Computed values

Q: What does harmonic transition-state theory on r2SCAN+rVV10//rev-vdW-DF2 give for the reaction IrCp(CO)2* + H* → Ir(CO)2* + CpH* on Ir(111) (remark: the same calculation in rev-vdW-DF2 missed its lab check on barriers; the saddle is only one stage's, and another may be higher; a lower path, on which other bonds change too, may exist; DFT didn't follow the whole path)?
A: The log10 of the forward rate constant in s⁻¹ at 200 °C, per site at unit coverages is -0.6, the log10 of the forward rate constant in s⁻¹ at 300 °C, per site at unit coverages is 1.9, the log10 of the forward rate constant in s⁻¹ at 400 °C, per site at unit coverages is 3.6 and the log₁₀(k_−1/s⁻¹), reverse step, per site with θ = 1 for each reacting adsorbate, T = 300 °C is 4.4.

Task: estimate the harmonic transition-state theory on r2SCAN+rVV10//rev-vdW-DF2 result for the decomposition of surface-bound Cu(CH3C(O)CHC(CH2)O)(P(CH3)3) to adsorbed Cu(P(CH3)3) and CH3C(O)CHC(CH2)O fragments on the copper (111) surface (remark: the same calculation in rev-vdW-DF2 missed its lab check on barriers).
Answer: log10 kf(200 °C) in s⁻¹ 8.4, log10 kf(300 °C) in s⁻¹ 9.1, log10 kf(400 °C) in s⁻¹ 9.5 and log₁₀(k_−1/s⁻¹), reverse step, per site with θ = 1 for each reacting adsorbate, T = 300 °C 12.6

Q: What does harmonic transition-state theory on RPBE//rev-vdW-DF2 give for cleavage of hydrogen from surface-bound AlH2F, with AlHF and H both staying adsorbed, on RuAl(100) terminated by aluminum?
A: The log10 kf(200 °C) in s⁻¹ is 3.2, the log10 kf(300 °C) in s⁻¹ is 5.0, the log10 kf(400 °C) in s⁻¹ is 6.3, the log₁₀(k_−1/s⁻¹), reverse step, per site with θ = 1 for each reacting adsorbate, T = 300 °C is 8.5 and the log10 of the probability of reaction per surface impingement from the gas at 300 °C is 0.0.

Task: estimate the harmonic transition-state theory on rev-vdW-DF2 result for the reaction Ni(Me-amd)2* → Ni(CH3NC(CH3)NCH2)(Me-amd)* + H* on Ni-terminated δ-Ni2Si(100) (axes b < a < c) (Me-amd: N,N'-dimethylacetamidinate) (remark: this method missed its lab check on barriers).
Answer: log10 kf(200 °C) in s⁻¹ 5.9, log10 kf(300 °C) in s⁻¹ 7.1, log10 kf(400 °C) in s⁻¹ 8.0, log₁₀(k_−1/s⁻¹), reverse step, per site with θ = 1 for each reacting adsorbate, T = 300 °C 7.3 and log10 of the probability of reaction per surface impingement from the gas at 300 °C 0.0

Q: What does harmonic transition-state theory on r2SCAN+rVV10//rev-vdW-DF2 give for SiCl3OH(ads) → SiCl2OH(ads) + Cl(ads) on Si-terminated tetragonal MoSi2(112) (remark: the same calculation in rev-vdW-DF2 missed its lab check on barriers)?
A: The log10 kf(200 °C) in s⁻¹ is 4.4, the log10 kf(300 °C) in s⁻¹ is 5.7, the log10 kf(400 °C) in s⁻¹ is 6.6, the log₁₀(k_−1/s⁻¹), reverse step, per site with θ = 1 for each reacting adsorbate, T = 300 °C is -4.9 and the log10 of the probability of reaction per surface impingement from the gas at 300 °C is -6.4.

Task: estimate the harmonic transition-state theory on optB88-vdW//rev-vdW-DF2 result for the reaction CH3NCH2* + O* → CH3NCH* + OH* on Ru(0001) (remark: the same calculation in rev-vdW-DF2 missed its lab check on barriers).
Answer: log10 of the forward rate constant in s⁻¹ at 200 °C, per site at unit coverages -0.2, log10 of the forward rate constant in s⁻¹ at 300 °C, per site at unit coverages 2.1, log10 of the forward rate constant in s⁻¹ at 400 °C, per site at unit coverages 3.8 and log₁₀(k_−1/s⁻¹), reverse step, per site with θ = 1 for each reacting adsorbate, T = 300 °C 3.7

Q: What does harmonic transition-state theory on rev-vdW-DF2 give for MoO(OH)Cl* dissociation to MoOCl* + OH* on β-Mo2N(001) (Mo/N termination) (remark: this method missed its lab check on barriers)?
A: The log10 kf(200 °C) in s⁻¹ is 6.6, the log10 kf(300 °C) in s⁻¹ is 7.7, the log10 kf(400 °C) in s⁻¹ is 8.4 and the log₁₀(k_−1/s⁻¹), reverse step, per site with θ = 1 for each reacting adsorbate, T = 300 °C is 9.2.

Task: estimate the harmonic transition-state theory on RPBE//rev-vdW-DF2 result for the surface reaction SiF3N(CH3)2* → SiF2N(CH3)2* + F* on the Si-terminated MnP-type RhSi(011) surface (axes b < a < c) (remark: the saddle is mainly another motion than the bond's breaking; the reactant is unbound in this method, so this means little).
Answer: log10 kf(200 °C) in s⁻¹ 8.0, log10 kf(300 °C) in s⁻¹ 8.7 and log10 kf(400 °C) in s⁻¹ 9.2

Task: estimate the harmonic transition-state theory on RPBE//rev-vdW-DF2 result for the reaction chain-C6* → CCCCC* + C* on Al/Rh-terminated RhAl(110) (chain-C6: a chain of bare carbon atoms).
Answer: log10 kf(200 °C) in s⁻¹ -12.9, log10 kf(300 °C) in s⁻¹ -8.5, log10 kf(400 °C) in s⁻¹ -5.4 and log₁₀(k_−1/s⁻¹), reverse step, per site with θ = 1 for each reacting adsorbate, T = 300 °C 4.5

Task: estimate the harmonic transition-state theory on rev-vdW-DF2 result for CO* → C* + O* on Mo(321) (remark: this method missed its lab check on barriers).
Answer: log10 kf(200 °C) in s⁻¹ 7.0, log10 kf(300 °C) in s⁻¹ 7.9, log10 kf(400 °C) in s⁻¹ 8.6, log₁₀(k_−1/s⁻¹), reverse step, per site with θ = 1 for each reacting adsorbate, T = 300 °C -3.4 and log10 of the probability of reaction per surface impingement from the gas at 300 °C 0.0

Task: estimate the harmonic transition-state theory on r2SCAN+rVV10//rev-vdW-DF2 result for the reaction ScI3* + AlCl2* → AlCl2I* + ScI2* on Al/Sc-terminated Al3Sc(111) (remark: the same calculation in rev-vdW-DF2 missed its lab check on barriers; the barrier may be too low, as DFT didn't follow the whole path; a lower minimum lies just before the saddle).
Answer: log10 of the forward rate constant in s⁻¹ at 200 °C, per site at unit coverages 4.3, log10 of the forward rate constant in s⁻¹ at 300 °C, per site at unit coverages 5.9 and log10 of the forward rate constant in s⁻¹ at 400 °C, per site at unit coverages 7.0

Task: estimate the harmonic transition-state theory on optB88-vdW//rev-vdW-DF2 result for the reaction Co(Me-amd)* → Co* + Me-amd* on Co/Si-terminated CoSi(100) (Me-amd: N,N'-dimethylacetamidinate) (remark: the same calculation in rev-vdW-DF2 missed its lab check on barriers).
Answer: log10 kf(200 °C) in s⁻¹ 6.5, log10 kf(300 °C) in s⁻¹ 7.7, log10 kf(400 °C) in s⁻¹ 8.4 and log₁₀(k_−1/s⁻¹), reverse step, per site with θ = 1 for each reacting adsorbate, T = 300 °C 10.0

Task: estimate the harmonic transition-state theory on optB88-vdW//rev-vdW-DF2 result for dissociation of adsorbed C2H6 into 2 adsorbed CH3 on the N/Ti-terminated TiN(100) surface (remark: the same calculation in rev-vdW-DF2 missed its lab check on barriers).
Answer: log10 kf(200 °C) in s⁻¹ -17.2, log10 kf(300 °C) in s⁻¹ -12.1, log10 kf(400 °C) in s⁻¹ -8.5, log₁₀(k_−1/s⁻¹), reverse step, per site with θ = 1 for each reacting adsorbate, T = 300 °C -7.7 and log10 of the probability of reaction per surface impingement from the gas at 300 °C -23.7

Task: estimate the harmonic transition-state theory on r2SCAN+rVV10//rev-vdW-DF2 result for the dissociation of adsorbed SiH3SiHSiH3 into adsorbed SiH3SiH and SiH3 on the Si-terminated NbSi2(10-12) surface (remark: the same calculation in rev-vdW-DF2 missed its lab check on barriers).
Answer: log10 kf(200 °C) in s⁻¹ 9.6, log10 kf(300 °C) in s⁻¹ 10.2, log10 kf(400 °C) in s⁻¹ 10.6 and log₁₀(k_−1/s⁻¹), reverse step, per site with θ = 1 for each reacting adsorbate, T = 300 °C 5.5

Q: What does harmonic transition-state theory on optB88-vdW//rev-vdW-DF2 give for the reaction CH3CCH2* → CH2CCH2* + H* on Si-terminated tetragonal WSi2(112) (remark: the same calculation in rev-vdW-DF2 missed its lab check on barriers)?
A: The log10 kf(200 °C) in s⁻¹ is -0.6, the log10 kf(300 °C) in s⁻¹ is 1.4, the log10 kf(400 °C) in s⁻¹ is 2.9 and the log₁₀(k_−1/s⁻¹), reverse step, per site with θ = 1 for each reacting adsorbate, T = 300 °C is 2.7.

Q: What does harmonic transition-state theory on rev-vdW-DF2 give for the reaction AlH(Cp)* → Al(Cp)* + H* on Al-terminated γ-TiAl(110) (remark: this method missed its lab check on barriers)?
A: The log10 kf(200 °C) in s⁻¹ is 8.8, the log10 kf(300 °C) in s⁻¹ is 9.7, the log10 kf(400 °C) in s⁻¹ is 10.3 and the log₁₀(k_−1/s⁻¹), reverse step, per site with θ = 1 for each reacting adsorbate, T = 300 °C is 5.6.

Q: What does harmonic transition-state theory on r2SCAN+rVV10//rev-vdW-DF2 give for the reaction Ir(Me-amd)* + H* → Ir* + HMe-amd* on Si-terminated IrSi(011) (axes b < a < c) (HMe-amd: N,N'-dimethylacetamidine, Me-amd: N,N'-dimethylacetamidinate) (remark: the same calculation in rev-vdW-DF2 missed its lab check on barriers; the saddle is only one stage's, and another may be higher; a lower minimum lies just before the saddle; DFT didn't follow the whole path)?
A: The log10 of the forward rate constant in s⁻¹ at 200 °C, per site at unit coverages is -0.4, the log10 of the forward rate constant in s⁻¹ at 300 °C, per site at unit coverages is 1.9 and the log10 of the forward rate constant in s⁻¹ at 400 °C, per site at unit coverages is 3.5.

Task: estimate the harmonic transition-state theory on rev-vdW-DF2 result for the reaction cyclo[CH(SiH)CHCHCHCH]* → (Cp)* + SiH* on Si-terminated NiSi2(111) (remark: this method missed its lab check on barriers).
Answer: log10 kf(200 °C) in s⁻¹ 9.1, log10 kf(300 °C) in s⁻¹ 10.0, log10 kf(400 °C) in s⁻¹ 10.6 and log₁₀(k_−1/s⁻¹), reverse step, per site with θ = 1 for each reacting adsorbate, T = 300 °C 10.0

Q: What does harmonic transition-state theory on r2SCAN+rVV10//rev-vdW-DF2 give for cleavage of hydrogen from surface-bound SiHCl, with SiCl and H both staying adsorbed, on Mo3Si(110) terminated by silicon (remark: the same calculation in rev-vdW-DF2 missed its lab check on barriers)?
A: The log10 kf(200 °C) in s⁻¹ is 11.0, the log10 kf(300 °C) in s⁻¹ is 11.4 and the log10 kf(400 °C) in s⁻¹ is 11.7.

Q: What does harmonic transition-state theory on r2SCAN+rVV10//rev-vdW-DF2 give for cleavage of hydrogen from surface-bound CH3C, with CH2C and H both staying adsorbed, on Mo5Si3(110) terminated by silicon (remark: the same calculation in rev-vdW-DF2 missed its lab check on barriers)?
A: The log10 kf(200 °C) in s⁻¹ is 7.9, the log10 kf(300 °C) in s⁻¹ is 8.6, the log10 kf(400 °C) in s⁻¹ is 9.2 and the log₁₀(k_−1/s⁻¹), reverse step, per site with θ = 1 for each reacting adsorbate, T = 300 °C is 8.3.

Task: estimate the harmonic transition-state theory on optB88-vdW//rev-vdW-DF2 result for the reaction SiFN(CH3)2* → N(CH3)2* + SiF* on Ru/Si-terminated CsCl-type RuSi(110) (remark: the same calculation in rev-vdW-DF2 missed its lab check on barriers).
Answer: log10 kf(200 °C) in s⁻¹ 2.8, log10 kf(300 °C) in s⁻¹ 4.6, log10 kf(400 °C) in s⁻¹ 5.9 and log₁₀(k_−1/s⁻¹), reverse step, per site with θ = 1 for each reacting adsorbate, T = 300 °C 11.9

Task: estimate the harmonic transition-state theory on optB88-vdW//rev-vdW-DF2 result for the elementary step CH2CCO* + * → CH2C* + CO* on Rh(111) (remark: the same calculation in rev-vdW-DF2 missed its lab check on barriers).
Answer: log10 kf(200 °C) in s⁻¹ 11.0, log10 kf(300 °C) in s⁻¹ 11.4, log10 kf(400 °C) in s⁻¹ 11.6, log₁₀(k_−1/s⁻¹), reverse step, per site with θ = 1 for each reacting adsorbate, T = 300 °C 0.9 and log10 of the probability of reaction per surface impingement from the gas at 300 °C 0.0

Task: estimate the harmonic transition-state theory on r2SCAN+rVV10//rev-vdW-DF2 result for the reaction CHNH* → HCN* + H* on Si/Ti-terminated Ti5Si3(0001) (remark: the same calculation in rev-vdW-DF2 missed its lab check on barriers; run without spin, with rev-vdW-DF2's change with spin added; the program warned about an electronic state).
Answer: log10 kf(200 °C) in s⁻¹ 6.3, log10 kf(300 °C) in s⁻¹ 7.6, log10 kf(400 °C) in s⁻¹ 8.4 and log₁₀(k_−1/s⁻¹), reverse step, per site with θ = 1 for each reacting adsorbate, T = 300 °C -9.2

Task: estimate the harmonic transition-state theory on r2SCAN+rVV10//rev-vdW-DF2 result for the bond scission of adsorbed CH3N(CH)CH2CN(CH3)CH3 that gives CH3N(CH)CH2CN(CH2)CH3* and H* on cobalt (0001) (remark: the same calculation in rev-vdW-DF2 missed its lab check on barriers; its magnetic state may differ from rev-vdW-DF2's).
Answer: log10 kf(200 °C) in s⁻¹ 3.8, log10 kf(300 °C) in s⁻¹ 5.4, log10 kf(400 °C) in s⁻¹ 6.5 and log₁₀(k_−1/s⁻¹), reverse step, per site with θ = 1 for each reacting adsorbate, T = 300 °C 2.8